Simulation summary

Crystal; Space group; Functional; Result
VNiSi; No. 62; r²SCAN+SOC; "magnetocrystalline anisotropy energy per unit volume 0.030 MJ/m³; magnetocrystalline anisotropy (MCA) 0.0068 meV per magnetic atom"
CrVO2Br2; No. 25; r²SCAN+SOC; "magnetocrystalline anisotropy energy per unit volume 0.068 MJ/m³; magnetocrystalline anisotropy (MCA) 0.023 meV per magnetic atom"
Ba2FeO3Br; No. 129; r²SCAN+SOC; "magnetocrystalline anisotropy energy per unit volume -0.11 MJ/m³; magnetocrystalline anisotropy (MCA) -0.091 meV per magnetic atom"
Cu2Mn3TiS8; No. 166; r²SCAN+SOC; "magnetocrystalline anisotropy energy per unit volume -0.032 MJ/m³; magnetocrystalline anisotropy (MCA) -0.016 meV per magnetic atom"
Ni2Rh3Ir2; No. 2; r²SCAN+SOC; "magnetocrystalline anisotropy energy per unit volume 2.47 MJ/m³; magnetocrystalline anisotropy (MCA) 0.70 meV per magnetic atom; μ₀H_a 23 T; κ (magnetic hardness) 6.51; upper bound on (BH)_max 15 kJ/m³"
Co3Ni8; C2/m; r²SCAN+SOC; "magnetocrystalline anisotropy energy per unit volume 0.64 MJ/m³; magnetocrystalline anisotropy (MCA) 0.042 meV per magnetic atom; μ₀H_a 1.4 T; κ (magnetic hardness) 0.78; upper bound on (BH)_max 261 kJ/m³"
AgZn2MnS4; No. 121; r²SCAN+SOC; magnetocrystalline anisotropy energy per unit volume -0.28 MJ/m³
FeCu4Zn5; P4/mmm; r²SCAN+SOC; "magnetocrystalline anisotropy energy per unit volume 0.065 MJ/m³; magnetocrystalline anisotropy (MCA) 0.051 meV per magnetic atom; μ₀H_a 0.67 T; κ (magnetic hardness) 1.16; upper bound on (BH)_max 12 kJ/m³"
V2NiPd; No. 123; r²SCAN+SOC; "magnetocrystalline anisotropy energy per unit volume 0.034 MJ/m³; magnetocrystalline anisotropy (MCA) 0.0055 meV per magnetic atom"
TiFe2Pt8; No. 12; r²SCAN+SOC; "magnetocrystalline anisotropy energy per unit volume 1.30 MJ/m³; magnetocrystalline anisotropy (MCA) 0.66 meV per magnetic atom; μ₀H_a 5.8 T; κ (magnetic hardness) 2.28; upper bound on (BH)_max 62 kJ/m³"
NiPd6Au2; No. 12; r²SCAN+SOC; "magnetocrystalline anisotropy energy per unit volume 0.22 MJ/m³; magnetocrystalline anisotropy (MCA) 0.18 meV per magnetic atom; μ₀H_a 2.5 T; κ (magnetic hardness) 2.36; upper bound on (BH)_max 10 kJ/m³"
VFe4Pd5; No. 123; r²SCAN+SOC; "magnetocrystalline anisotropy energy per unit volume 0.14 MJ/m³; magnetocrystalline anisotropy (MCA) 0.030 meV per magnetic atom"
VFe5Si4; No. 123; r²SCAN+SOC; "magnetocrystalline anisotropy energy per unit volume 0.027 MJ/m³; magnetocrystalline anisotropy (MCA) 0.0088 meV per magnetic atom"
ZrFe6Ge6; No. 191; r²SCAN+SOC; "magnetocrystalline anisotropy energy per unit volume -0.79 MJ/m³; magnetocrystalline anisotropy (MCA) -0.15 meV per magnetic atom"
Ti4InSb; No. 12; r²SCAN+SOC; "magnetocrystalline anisotropy energy per unit volume 0.041 MJ/m³; magnetocrystalline anisotropy (MCA) 0.0071 meV per magnetic atom"
InCrO3; No. 148; r²SCAN+SOC; "magnetocrystalline anisotropy energy per unit volume -0.028 MJ/m³; magnetocrystalline anisotropy (MCA) -0.0099 meV per magnetic atom"
FeNi14Ge; No. 38; r²SCAN+SOC; "magnetocrystalline anisotropy energy per unit volume 0.19 MJ/m³; magnetocrystalline anisotropy (MCA) 0.013 meV per magnetic atom; μ₀H_a 0.57 T; κ (magnetic hardness) 0.58; upper bound on (BH)_max 139 kJ/m³"
FePdAu2; No. 123; r²SCAN+SOC; "magnetocrystalline anisotropy energy per unit volume 0.47 MJ/m³; magnetocrystalline anisotropy (MCA) 0.18 meV per magnetic atom; μ₀H_a 1.9 T; κ (magnetic hardness) 1.23; upper bound on (BH)_max 79 kJ/m³"
Mn2Ni9Sn; No. 123; r²SCAN+SOC; "magnetocrystalline anisotropy energy per unit volume 0.081 MJ/m³; magnetocrystalline anisotropy (MCA) 0.0071 meV per magnetic atom; μ₀H_a 0.20 T; κ (magnetic hardness) 0.32; upper bound on (BH)_max 129 kJ/m³"
Zr5CrSb2; No. 140; r²SCAN+SOC; "magnetocrystalline anisotropy energy per unit volume -0.15 MJ/m³; magnetocrystalline anisotropy (MCA) -0.16 meV per magnetic atom"
Ni2IrCu; No. 65; r²SCAN+SOC; "magnetocrystalline anisotropy energy per unit volume 1.62 MJ/m³; magnetocrystalline anisotropy (MCA) 0.16 meV per magnetic atom; μ₀H_a 13 T; κ (magnetic hardness) 4.45; upper bound on (BH)_max 20 kJ/m³"
CuMnS2; R3m; r²SCAN+SOC; "magnetocrystalline anisotropy energy per unit volume 0.098 MJ/m³; magnetocrystalline anisotropy (MCA) 0.046 meV per magnetic atom"
Na14Mn2O9; No. 147; r²SCAN+SOC; "magnetocrystalline anisotropy energy per unit volume -0.0001 MJ/m³; magnetocrystalline anisotropy (MCA) -0.0001 meV per magnetic atom"
NbV6Ru5; Cmmm; r²SCAN+SOC; "magnetocrystalline anisotropy energy per unit volume 0.045 MJ/m³; magnetocrystalline anisotropy (MCA) 0.0076 meV per magnetic atom"